## GaZnLa (space group P63/mmc)
r²SCAN results
N(E) within ~0.2 eV of EF: 0.525 states/eV per atom

## NiCuO2 (space group C2/c)
MS-PBEl results
N(E) within ~0.2 eV of EF: 0.297 states/eV per atom
DOS spin polarization near EF: 96.95 %
largest single-site spin moment (m_max): 1.013 μ_B